First-principles data

According to r²SCAN+rVV10, a neutral Al atom on Si's site in clean Si(001)-(2×1) under −3.0% biaxial strain (2.22 nm² slab cell) (remark: this method missed its lab check; may include the trapping of the dopant's carrier) has a ΔE(9→top), negative when favorable of -1.15 eV, a ΔE(9→3) between dimer rows, negative when favorable of -0.36 eV, a segregation energy from the ninth to the fourth atomic layer (between the dimer rows), negative if favourable of -0.22 eV and an E_seg, 9th → 6th layer (negative if favorable) of -0.04 eV.